DFT results

| compound | space group | case | theory | remark | calculated band gap [eV] | experimental value |
|---|---|---|---|---|---|---|
| CsNa2F3 | Immm | (010) surface, 9.1 Å film | r2SCAN+SOC | - | 5.9 | - |
| MoIr5Al4(101) | P4/mmm, no. 123 | 8.6 Å film | HSE06 hybrid DFT | - | 0.0 | - |
| Ni2GaSi(110) | P4/mmm, no. 123 | 7.9 Å film | HSE06 hybrid DFT | - | 0.0 | - |
| Ni6In2C(111) | Fm-3m, no. 225 | 17.3 Å film | r2SCAN meta-GGA | - | 0.0 | - |
| CdSnGe2O6 | C2/c | (001) surface, 10.5 Å film | HSE06 hybrid DFT | - | 2.7 | - |
| Zn2HgO3 | C2/m, no. 12 | - | HSE06 hybrid DFT | - | 2.1 | - |
| HfSeTe | F-43m | - | MS-PBEl | - | 0.0 | - |
| Zn6Se4TeS | C222 | - | HSE06 hybrid DFT | - | 2.4 | - |
| germanium carbide (GeC) | P-6m2, no. 187 | (11-20) surface, 8.0 Å film | HSE06 hybrid DFT | - | 0.0 | - |
| Ga2AlAs3(10-10) | P31m, no. 157 | 18.0 Å film | DFT-LDA | - | 1.0 | - |
| Tl2MnCl2Br4(101) | I4/mmm, no. 139 | 22.8 Å film | HISS | - | 1.3 | - |
| AuCu5Sn6(11-20) | P-31m, no. 162 | 7.2 Å film | r2SCAN meta-GGA | - | 0.0 | - |
| SrAuCuSi2 | I-4m2 | - | DFT-LDA | - | 0.0 | - |
| Sn4GeTe5(11-20) | R-3m, no. 166 | 6.6 Å film | HSE06 hybrid DFT | doubtful: the cells may differ in a second way, such as a distortion that only some of them made, so their differences needn't come from the stated change | 0.3 | - |
| Ta2VN3 | R32, no. 155 | - | r2SCAN meta-GGA | - | 0.0 | - |
| SrSbO2Cl(110) | P2_1/m, no. 11 | 10.5 Å film | DFT (PBEsol) | - | 3.2 | - |
| Au3Cu | Pm-3m | (311) surface, 3.6 Å film | WC | - | 0.0 | bulk Au3Cu (ordered L1_2, Pm-3m): band gap = 0 eV (metallic, no gap) |
| NaRuBi2O6(001) | P2_1/c, no. 14 | 8.0 Å film | HSE06 hybrid DFT | not the ground state | 1.9 | - |
| HfNi4P2(001) | P4_2/mnm, no. 136 | 5.3 Å film | r2SCAN+rVV10 | - | 0.0 | - |
| CsHgTlCl6(11-20) | P312, no. 149 | 3.4 Å film | HSE06 hybrid DFT | - | 4.5 | - |
| Ni6In2SnSb | P-6m2 | (11-20) surface, 8.3 Å film | DFT-LDA | - | 0.0 | - |
| Au2SiTe4(101) | I-42m, no. 121 | 5.2 Å film | DFT (PBEsol) | - | 0.0 | - |
| Zr2RuGe2(100) | P4/mbm, no. 127 | 6.4 Å film | r2SCAN+D3(BJ) | - | 0.0 | - |
| Y5Ir2 | - | (001)-oriented film, about 7 Å thick, with Ru for the outermost Ir | HSE06 hybrid DFT | - | 0.0 | - |
| Zr4N4BrClI2 | Fmm2, no. 42 | - | HSE06+D3 | - | 2.3 | - |
| Zn2SeTe(010) | Cm, no. 8 | 6.2 Å film | r2SCAN meta-GGA | - | 2.1 | bulk ZnSe0.5Te0.5 (alloy, F-43m): band gap = 2.3 eV |
| NiAuSn4(101) | P4/mmm, no. 123 | 7.4 Å film | r2SCAN meta-GGA | - | 0.0 | - |
| LaScNi2Si2(11-20) | P-3m1, no. 164 | 8.2 Å film | HSE06 hybrid DFT | - | 0.0 | - |
| Ca2VO4 | - | (010)-oriented film, about 14 Å thick (on the ordered crystal's own axes), with Mg for the outermost Ca | DFT (PBEsol) | - | 0.3 | - |
| LaFe2AsN | Cmcm, no. 63 | - | HSE06 hybrid DFT | - | 0.0 | - |
| ScNiAl2(001) | Cmcm, no. 63 | 6.6 Å film | DFT (PBEsol) | - | 0.0 | - |
| BaAg2Al2(100) | P4/nmm, no. 129 | 4.6 Å film | HSEsol | - | 0.0 | - |